Computed values

ωB97M-V/SMD//B3LYP-D4 run on second TS in the aqueous In-O bond-breaking reaction between HCl and the In(OH)2(H2O)-OIn(OH)2(H2O) cluster model of In2O3, 3 further explicit waters, etchant at 1 mol/L, its parts already together, a path on which the metal first binds the new group; at this point: In-O breaks finished: In-O Wiberg bond order (bond to the leaving group) = 0.07, intrinsic atomic orbital charge on the central In = 1.46 e, intrinsic atomic orbital charge on the leaving O = -0.91 e